DFT results

SrCF [C2/m, No. 12] by PBEsol => G_VRH 14.00 GPa, aggregate Young's modulus Y (VRH) 38.79 GPa, νH 0.385, isotropic aggregate VP 4.441 km/s, speed of sound (shear waves, polycrystal) 1.918 km/s
InAg6Sr2 [P-3m1, No. 164] by PET-MAD-S 1.6 (machine-learned potential) => G_VRH 12.40 GPa, aggregate Young's modulus Y (VRH) 34.55 GPa, single-crystal elastic constant C11 67.83 GPa, single-crystal elastic constant C12 39.60 GPa, single-crystal elastic constant C13 50.74 GPa, single-crystal elastic constant C33 72.86 GPa
PtSn2S5Se [Cm, No. 8] by PET-MAD-S 1.6+D3(BJ) (machine-learned potential) => G_VRH 25.98 GPa, aggregate Young's modulus Y (VRH) 64.84 GPa, νH 0.248
Ca3Mg4 [I4/mmm] by SevenNet-l3i5 (machine-learned potential) => G_VRH 8.96 GPa, aggregate Young's modulus Y (VRH) 24.06 GPa, single-crystal elastic constant C11 28.74 GPa, single-crystal elastic constant C12 23.15 GPa, single-crystal elastic constant C13 23.15 GPa, single-crystal elastic constant C33 34.18 GPa
Mg2Ge2PSb3 [C2, No. 5] by HSE06 => G_VRH 24.09 GPa, aggregate Young's modulus Y (VRH) 62.34 GPa, νH 0.294, isotropic aggregate VP 4.391 km/s, speed of sound (shear waves, polycrystal) 2.371 km/s, θD from elastic constants 257.7 K
MgKSbCl6 [P312, No. 149] by PBEsol => G_VRH 6.36 GPa, aggregate Young's modulus Y (VRH) 16.83 GPa, single-crystal elastic constant C11 33.93 GPa, single-crystal elastic constant C12 19.63 GPa, single-crystal elastic constant C13 10.73 GPa, single-crystal elastic constant C33 13.98 GPa
Nb3Mo3AgAl [R3] by PET-MAD-S 1.6 (machine-learned potential) => G_VRH 94.62 GPa, aggregate Young's modulus Y (VRH) 237.8 GPa, single-crystal elastic constant C11 286.0 GPa, single-crystal elastic constant C12 99.14 GPa, single-crystal elastic constant C13 103.6 GPa, single-crystal elastic constant C33 279.4 GPa
NiAg2Zn5 [I4/mmm] by MACE-MPA-0 (machine-learned potential) (remark: doubtful: it relaxed to a cell whose proportions differ from the given one's by over 8%) => G_VRH 31.89 GPa, aggregate Young's modulus Y (VRH) 85.74 GPa, single-crystal elastic constant C11 129.7 GPa, single-crystal elastic constant C12 73.16 GPa, single-crystal elastic constant C13 82.50 GPa, single-crystal elastic constant C33 97.95 GPa
Co2Lu3YMg3 [Pm, No. 6] by PET-OMat-S (machine-learned potential) => G_VRH 24.61 GPa, aggregate Young's modulus Y (VRH) 62.66 GPa, frequency of the highest optical mode at Γ in the computed cell 244.4 cm-1, excess enthalpy over a mechanical mixture of P2/m Mg3Y4Co2 and P2/m Mg3Lu4Co2 5.568 meV per atom, νH 0.273, isotropic aggregate VP 3.493 km/s
Ni2PdPt [R-3m, No. 166] by SevenNet-0 (machine-learned potential) => G_VRH 61.57 GPa, aggregate Young's modulus Y (VRH) 168.0 GPa, single-crystal elastic constant C11 314.0 GPa, single-crystal elastic constant C12 152.6 GPa, single-crystal elastic constant C13 137.3 GPa, single-crystal elastic constant C33 375.9 GPa
ZnHg2Cd2Se5 [I-4m2, No. 119] by SG4 => G_VRH 15.73 GPa, aggregate Young's modulus Y (VRH) 42.98 GPa, single-crystal elastic constant C11 78.39 GPa, single-crystal elastic constant C12 33.33 GPa, single-crystal elastic constant C13 47.78 GPa
Cd5ZnSe3Te2S [Pm, No. 6] by PBEsol => G_VRH 16.24 GPa, aggregate Young's modulus Y (VRH) 43.99 GPa, frequency of the highest optical mode at Γ in the computed cell 264.2 cm-1, excess enthalpy over a mechanical mixture of Pm ZnCd5Se3Te3 and Pm ZnCd5Se3S3 4.220 meV per atom, νH 0.355, isotropic aggregate VP 3.593 km/s
Al5PtRh4 [P4/mmm, No. 123] by PET-OMat-S (machine-learned potential) => G_VRH 60.46 GPa, aggregate Young's modulus Y (VRH) 163.8 GPa, single-crystal elastic constant C11 270.5 GPa, single-crystal elastic constant C12 118.2 GPa, single-crystal elastic constant C13 176.8 GPa, single-crystal elastic constant C33 202.2 GPa
RhIrSr2O8 [C2, No. 5] by MACE-MPA-0 (machine-learned potential) => G_VRH 19.95 GPa, aggregate Young's modulus Y (VRH) 53.83 GPa, frequency of the highest optical mode at Γ in the computed cell 674.7 cm-1, excess enthalpy over a mechanical mixture of C2/c SrIrO4 and C2/c SrRhO4 -19.47 meV per atom, νH 0.349, isotropic aggregate VP 4.008 km/s
Al5Ga3PAs7 [Pm, No. 6] by PBEsol => G_VRH 41.62 GPa, aggregate Young's modulus Y (VRH) 104.9 GPa, νH 0.261, theoretical Vickers hardness (Hv, empirical model) 6.284 GPa
Ba3Hf3As5P [Cm] by PET-OMat-S (machine-learned potential) => G_VRH 38.63 GPa, aggregate Young's modulus Y (VRH) 96.99 GPa, frequency of the highest optical mode at Γ in the computed cell 253.0 cm-1, excess enthalpy over a mechanical mixture of R-3m BaHfAs2 and R-3m BaHfP2 1.095 meV per atom, νH 0.255, isotropic aggregate VP 4.086 km/s